Calculated properties

1. zincblende gallium monophosphide (F-43m, cubic), native P interstitial, charge -1, C2 symmetry, local vibrational mode: the highest of 4 found about its light atoms, mainly a stretch of P-P: r²SCAN harmonic wavenumber 542 cm-1, harmonic wavenumber (64-site cell, one k-point) 527 cm-1
2. amorphous In-Ga oxide (In:Ga = 3:1), O atom (bonded to 4 In; 3.98 Å from the defect) (the higher in coupling of 2 such) at interstitial H (charge +1; as a hydroxyl; nearest metals In at 2.6 Å, In at 2.6 Å, In at 2.6 Å, In at 2.8 Å and In at 3.2 Å): LAK on r²SCAN geometries (remark: such values missed their lab check; a learned potential made the glass; includes a lasting rearrangement of the glass) quadrupole coupling C_Q of ¹⁷O 2.10 MHz
3. amorphous Ga-Zn oxide (Ga:Zn = 5:1), Ga atom (neighbours O at 1.81, 1.85 and 1.85 Å; H at 1.62 Å; nearest metal Ga at 3.09 Å; 1.62 Å from the defect) at an O vacancy holding two H (charge 0; as two H on metals; the missing O was bonded to 3 Ga; nearest metals Ga at 1.8 Å, Ga at 2.1 Å, Ga at 2.2 Å, Ga at 3.1 Å and Zn at 3.4 Å): r²SCAN (remark: not checked against measurements; a learned potential made the glass; with the core hole its sign may differ) initial-state Ga 1s binding-energy shift (relative to its element's mean in the defect-free film) -0.07 eV, initial-state Ga 1s binding-energy shift (relative to the same atom without the defect) 0.37 eV
4. amorphous In-Ga-Zn oxide (In:Ga:Zn = 5:1:6), In atom (with a share of the trapped electrons; neighbours O at 2.11, 2.16, 2.22, 2.34 and 2.42 Å; nearest metal In at 2.90 Å; 2.87 Å from the defect) at interstitial H (charge -1; as a hydroxyl; nearest metals Zn at 2.3 Å, Zn at 2.4 Å, Zn at 2.5 Å, In at 2.9 Å and Zn at 2.9 Å): r²SCAN ΔSCF (remark: not checked against measurements; a learned potential made the glass; it may ionize in a larger cell; metals trap two of the electrons, and in HSE06 such forms are almost never as stable as charge +1; includes a lasting rearrangement of the glass; without the cell's charged background, about 0.2 eV higher per unit of positive charge) core-level In 3d binding-energy shift (relative to its element's mean in the defect-free film) -0.42 eV
5. fluorinated MgO(111), with 13.1 bridging F per nm², recoil ejection of MgF3 from the surface, 19.11 eV outward normal kick, whole MgF3 moiety with shared ligands, anchored by 3 Mg-O and 6 F-Mg bonds, Mg 0.96 Å below the highest atom, 0.91 nm² cell, 0 K, 1 trajectory: r²SCAN molecular dynamics magnetic moment within the MgF3's atomic spheres (at 74.6 fs) 0.00 μB
6. amorphous InGaO_x (In/Ga = 1/2), In atom (bonded to 6 O; 3.95 Å from the defect) at an O vacancy holding two H (charge 0; as two H on metals; the missing O was bonded to 3 Ga; nearest metals Ga at 1.9 Å, Ga at 2.3 Å, Ga at 2.4 Å, Ga at 2.9 Å and Ga at 3.0 Å): LAK on r²SCAN geometries (remark: such values missed their lab check, which had only other elements; a learned potential made the glass) quadrupole coupling C_Q of ¹¹⁵In 155 MHz
7. Hf0.5Zr0.5O2 in the polar orthorhombic Pca2_1 phase, (011) thin film, in-plane biaxial strain 0%, one Hf16Zr16O64 quasirandom supercell, homogeneous ferroelectric switching along the polar/spacer layer-exchange path: r²SCAN+rVV10 mean travel of the anions relative to the cations 0.573 Å, effective charge of an anion over its travel -1.96 e
8. polar orthorhombic (Pca21) HfO2 with Mg on 6.25% of the cation sites and compensating vacancies on 3.12% of the O sites, uniform switching through the tetragonal structure, (111) film, ε_biax = -2%, one quasirandom Hf30Mg2O62 cell: LDA (remark: the same calculation in r2SCAN+rVV10 missed its lab check; the tetragonal structure is distorted; real films switch at far lower fields) intrinsic coercive field from the path's steepest slope (forward) 11.7 MV/cm, intrinsic coercive field from the path's steepest slope (backward) 7.2 MV/cm
9. ZnO(10-10)-supported Fe_2 (clean surface, wurtzite phase), lowest-energy structure found, unreacted with the surface: HSE06+D3(BJ)//r²SCAN+rVV10 (remark: the same calculation in r2SCAN+rVV10 missed its lab check; rests on an intact structure that is metastable against reacting with the surface; the program warned about an electronic state) binding energy per atom against isolated adatoms (positive if bound) 0.04 eV, energy to detach one atom as an isolated adatom 0.09 eV, binding energy per atom against free atoms (positive if bound) 2.30 eV
10. AlOF in the amorphous phase, ligand transfer F* + HCOOH → HCOO* + HF, which hands HCOO to a top Al atom (originally bonded to 4 F and 2 O), simulation cell with a 1.39 nm² cross-section parallel to the surface: ωB97M-V//r²SCAN+rVV10 (remark: not checked against measurements; one site of one small amorphous model; other bonds change too; the starting site has a lower form) adsorption energy before reaction (negative if bound) -1.93 eV, reaction energy (from the separated reactants to the adsorbed products, before desorption) -0.27 eV
11. HF attack on an AlCl2(H2O)-PH2 cluster representing AlP with Al–P bond rupture in aqueous medium, with 3 extra explicit water molecules and 1 M etchant, route where the new group first attaches to the metal: ωB97M-V/SMD//B3LYP-D4 (remark: this method missed its lab check; the change with temperature is unreliable; the metal has fewer neighbors than in many solids, so may react far more easily than its film; the metal may hold too few waters; ωB97M-V's barriers on metals are below measured ones) Gibbs energy barrier at 80 °C (largest rise from the reactants or any minimum reached first) 58.3 kJ/mol, log10 of the Eyring rate per bond in s⁻¹ (80 °C, 1 mol/L of etchant) 4.2
12. SiH2I2* → SiHI2* + H* step on PtSi(011) with Si termination, axes b < a < c, and 5.1 F per nm² preadsorbed, 1.58 nm² of surface per periodic cell: harmonic transition-state theory on optB88-vdW//rev-vdW-DF2 (remark: the same calculation in rev-vdW-DF2 missed its lab check on clean surfaces' barriers; any barrier to entering the layer is left out) log10 of the reaction probability per collision from the gas (300 °C, if the layer doesn't block it) -4.3
13. substitutional In on the As site near the In-terminated InAs(001) surface covered with HfO2, 5.0 Å into the InAs from interface 2, the lower cation-terminated (001) face of InAs against HfO2, at a site bonded to 4 In: HISS (remark: one site in one model; the same calculation in HSE06 missed its lab check) transition level above valence band of InAs (+1/0) 0.27 eV, transition level above valence band of InAs (0/-1) 0.55 eV
14. Si-O scission by H3PO4(aq) in SiF3-OAl(OH)2(H2O) (Al silicate cluster), explicit solvation by 3 further H2O, 1 mol dm⁻³ etchant, by an associative mechanism: ωB97M-V/C-PCM//B3LYP-D4 (remark: this method missed its lab check; includes the metal's uptake of water; the metal may hold too few waters; forms with a further bridge, which can be much lower, were left out) Gibbs energy of the third intermediate relative to the separated reactants (adduct, 25 °C) -16.9 kJ/mol, Gibbs energy of the fourth transition state relative to the separated reactants (H transfer, 25 °C) 1.6 kJ/mol, Gibbs energy of the fourth intermediate relative to the separated reactants (adduct, 25 °C) -19.4 kJ/mol, Gibbs energy of the fifth transition state relative to the separated reactants (Si-O breaks and H transfer, 25 °C) 19.5 kJ/mol, Gibbs energy of the product complex relative to the separated reactants (25 °C) -10.3 kJ/mol
15. Na-substituted CdTe (F-43m, 1.56% Na occupancy on the Cd site, 2.3×10²⁰ cm⁻³), neutral dopants in a periodic supercell, lattice constants fixed at the undoped r2SCAN+rVV10 values, without SOC: TASK on r²SCAN geometries (remark: not checked against measurements) number of free holes per dopant 1
16. diamond-cubic germanium (Fd-3m, cubic), substitutional Bi impurity adjacent to a substitutional Si impurity, trigonal C_3v center with net charge +1, cell parameters taken from experiment: HSE06 mean distance from Si to 3 Ge neighbours (for the defect's Si, 64-site cell, one k-point) 2.389 Å
17. rhombohedral Bi2Se3 (R-3m), interstitial Au, with the pure elements as reservoirs: rev-vdW-DF2 with HSE06 band edges (remark: a lower state may be missing; not checked against measurements) formation energy with Fermi level in mid gap 0.82 eV, most stable charge with Fermi level in mid gap 1 e
18. Pt_Mo in free-standing monolayer 2H-MoS2: rev-vdW-DF2 (remark: such values missed their lab check) transition level above valence band (+1/0) 0.29 eV, transition level below conduction band (+1/0) 1.44 eV
19. α-aluminum(III) oxide (R-3c, rhombohedral), F at the O position adjacent to Mg at the Al position, charge +1, spin 1/2, about C1 symmetry, nucleus: O with 3 Al at 1.88 to 2.08 Å and 1 Mg at 2.22 Å, with the most spin: r²SCAN on HSE06 geometries (remark: HSE06, which gave the structure, may spread the hole too far; in a test radical the isotropic part was over 25% off the all-electron value) isotropic ¹⁷O hyperfine coupling a -75.0 MHz, axial ¹⁷O hyperfine coupling b (A∥ = a + 2b) -88.3 MHz
20. surface reaction Al(CH3)2Cl(ads) → Al(CH3)2(ads) + Cl(ads) on Al/Sc-terminated Al3Sc(111) initially covered with 5.2 I adatoms per nm², 1.16 nm² of surface per periodic cell: r²SCAN+rVV10//rev-vdW-DF2 (remark: the same calculation in rev-vdW-DF2 missed its lab check on clean surfaces' barriers; the saddle has no imaginary mode on a rigid slab; any barrier to entering the layer is left out) energy of the transition state relative to the gas-phase reactant -0.51 eV
21. amorphous InGaO_x (In/Ga = 1/1), Ga atom (with a share of the trapped electrons; neighbours O at 1.87, 1.95 and 1.96 Å; nearest metal In at 3.06 Å; 1.57 Å from the defect) at an O vacancy (charge 0; the missing O was bonded to 3 In and 1 Ga; nearest metals Ga at 1.6 Å, In at 2.1 Å, In at 2.3 Å, In at 2.6 Å and In at 3.2 Å): r²SCAN ΔSCF (remark: not checked against measurements; a learned potential made the glass) core-level Ga 2p binding-energy shift (relative to its element's mean in the defect-free film) -0.80 eV
22. reaction Rh(CH2CHCHCH2)(Cp)* → Rh(CH2CHCHCH2)* + (Cp)* on Rh(111) precovered with 7.6 CO per nm², 1.57 nm² of surface per periodic cell: RPBE//rev-vdW-DF2 (remark: the top lies below the separated reactants or products) energy of the transition state relative to the gas-phase reactant 1.12 eV, energy of the transition state less that on the clean surface, both relative to the gas 1.72 eV
23. gaseous Ni(OH)(dmamp), name: (1-dimethylamino-2-methyl-2-propoxo)(hydroxo)nickel: G0W0@ωB97X-D3(BJ)//ωB97X-D3(BJ) (remark: not checked against measurements) binding energy of occupied level 25 (counted from the highest, with levels of like energy grouped) 13.6 eV, binding energy of occupied level 26 (counted from the highest, with levels of like energy grouped) 13.7 eV, binding energy of occupied level 27 (counted from the highest, with levels of like energy grouped) 14.3 eV, binding energy of occupied level 28 (counted from the highest, with levels of like energy grouped) 14.5 eV, binding energy of occupied level 29 (counted from the highest, with levels of like energy grouped) 14.5 eV, binding energy of occupied level 30 (counted from the highest, with levels of like energy grouped) 14.9 eV
24. MoN (molybdenum mononitride) (Pnma, orthorhombic), interstitial F diffusion: r²SCAN (remark: not checked against measurements; the small cell strains the saddle, raising its energy) migration barrier for diffusion in three dimensions (without zero-point energy) 2.60 eV, migration barrier for diffusion in three dimensions (with zero-point energy) 2.57 eV
25. NbI5/Si-terminated NbSi2(10-12) with an H precoverage of 9.8 nm⁻², 1.53 nm² of surface per periodic cell: rev-vdW-DF2 (remark: the surface itself rearranges; the layer rearranges into a higher form than its reference, and a lower one may exist) net Bader charge on the adsorbate -0.62 e, work function change on adsorption 0.67 eV, highest harmonic wavenumber of the adsorbate 203 cm-1
26. 4H-carborundum (P63mc, hexagonal), Rh interstitial, 4H polytype, charge -1, atom: Si with 4 C at 1.86 to 2.00 Å and 1 Rh at 2.29 Å, 2.3 Å from the defect: HSE06 ΔSCF on r²SCAN geometries (remark: such values missed their lab check; the frozen core may make Si's shifts 10 to 20% too large) core-level Si 2p binding-energy shift (relative to the same site in the perfect crystal) -0.46 eV, core-level Si 2p binding-energy shift (relative to the mean over Si's sites in the perfect crystal) -0.44 eV
27. amorphous In-Ga-Zn oxide (In:Ga:Zn = 1:1:2), Zn atom (bonded to 4 O; 3.46 Å from the defect) at an O vacancy holding one H (charge +1; as H on metal; the missing O was bonded to 2 Ga and 1 Zn; nearest metals Ga at 1.7 Å, Zn at 2.1 Å, Ga at 2.4 Å, Zn at 3.5 Å and Zn at 3.6 Å): r²SCAN (remark: not checked against measurements; a learned potential made the glass; without the cell's charged background, about 0.2 eV higher per unit of positive charge; with the core hole its sign may differ) initial-state Zn 1s binding-energy shift (relative to its element's mean in the defect-free film) 0.05 eV, initial-state Zn 1s binding-energy shift (relative to the same atom without the defect) 0.04 eV
28. bare bixbyite In2O3(111), surface O atom (bonded to 3 In, and to Hf of the adsorbate; 0.4 Å below the adsorbate-free surface's top heavy atom) beside intact adsorbed Hf(NMe2)4, coverage 0.56 per nm²: PBEsol ΔSCF on r²SCAN+rVV10 geometries (remark: its lab check passed, but had no case like this) core-level O 1s binding energy (from the vacuum level of the adsorbate-free surface, calibrated to one measured line) 535.26 eV, core-level O 1s binding-energy shift (relative to the substrate's own line) 0.16 eV
29. dangling bond of O3≡Si• type near the Si(001)/SiO2 interface, 3.1 Å into the amorphous SiO2 from interface 1, total charge 0, reaction: Si• + HF → Si-F + H: r²SCAN+rVV10 (remark: one path at one site in one model; the products have a lower arrangement; not checked against measurements) reverse barrier 1.62 eV, reaction energy (final less initial state) -0.76 eV
30. TiSi (titanium monosilicide) (Pnma, orthorhombic), P on Si's site near Si on Ti's site: RPBE (remark: not checked against measurements) formation energy relative to that of off-center P on Ti's site -0.03 eV
31. wurtzite GaN (P63mc), P on N's site next to interstitial Be, charge +1, spin 1/2, about Cs symmetry, nucleus: Ga with 4 N at 1.93 to 2.02 Å, 3.74 Å from the atom with the most spin, mean of 2 alike: PBEsol on HSE06 geometries (remark: this charge is never the stable one; the isotropic part lacks core polarization) isotropic ⁶⁹Ga hyperfine coupling a 79.6 MHz, axial ⁶⁹Ga hyperfine coupling b (A∥ = a + 2b) 1.85 MHz
32. zincblende gallium monoarsenide (F-43m, cubic), Si at the As position adjacent to an As monovacancy, μ_tot(q = +2) = 0 μB, μ_tot(q = +1) = 1 μB: DD-r²SCAN (remark: one charge is never the lowest (negative U); such values missed their lab check) emission width at 0 K (electron capture at charge +2) 0.11 eV